ordered AlP0.5Sb0.5 (P3m1) (-3% axial strain in the [11-20] direction) was studied in PBEsol, where its lattice constant a equals 4.095 Å, its lattice constant c equals 6.804 Å, its density equals 3.547 g/cm³, its mean distance to the nearest neighbour equals 2.439 Å, its shortest distance from Sb to its first shell of neighbours equals 2.577 Å and its longest distance from Sb to its first shell of neighbours equals 2.659 Å.

Within PBEsol, TiSiC2 (P63mc) is found to have a lattice constant a of 3.222 Å, a lattice constant c of 10.29 Å, a density of 3.591 g/cm³ and a mean distance to the nearest neighbour of 1.913 Å.

Within PBEsol, La3Sc3Tl2C2 (P-4m2) (biaxially strained by -1.5% in the (001) plane) is found to have a lattice constant a of 4.731 Å, a lattice constant c of 9.902 Å, a density of 7.375 g/cm³, a mean distance to the nearest neighbour of 2.541 Å, a shortest distance from Tl to its first shell of neighbours of 3.216 Å and a longest distance from Tl to its first shell of neighbours of 3.644 Å.

Cr2CoV6O18 (P-1) was studied in PBE+U, where its lattice constant a equals 4.871 Å, its lattice constant b equals 7.264 Å and its lattice constant c equals 9.002 Å.